Formula	Case	Theory	Remark	log10 of the adsorption rate ratio NH-covered TiN/HfO2 at 150 °C	log10 of the adsorption rate ratio NH-covered TiN/HfO2 at 250 °C	log10 of the adsorption rate ratio NH-covered TiN/HfO2 at 350 °C
TiN(111), with a full layer of NH in the places of the next N versus amorphous HfO2 with 6.7 OH per nm²	initial uptake of tetrakis(tert-butoxo)hafnium with no inhibitor, precursor at 10 Pa	transition-state theory on optB88-vdW//r²SCAN+rVV10 (no better than guessing on published processes)	r2SCAN+rVV10 missed its lab check on sticking probabilities; first steps on ideal surfaces, not a film's selectivity; one patch of a glass that a learned potential made; this approach missed its lab check on selectivity; uptake on NH-covered TiN may be too high	-5.4	-6.3	-6.8